DFT results

rhombohedral Ag3NO3Se (R3c, rhombohedral) was studied in HSE06, where its calculated widest gap near the Fermi level equals 1.863 eV and its calculated gap between filled and empty levels equals 1.863 eV.